Computed values

intermetallic Ta₂NbAl₉ (I4/mmm) | r²SCAN | a-axis lattice constant 3.835 Å | c-axis length 25.59 Å
beta-GaSe (P63/mmc), Pd substituting for Ga, 1 in 16 | r2SCAN+D3(BJ) | a-axis lattice constant 3.777 Å | avg. dopant–NN distance (4 neighbors) 2.436 Å | per-atom volume change ΔV/V0 -0.438 %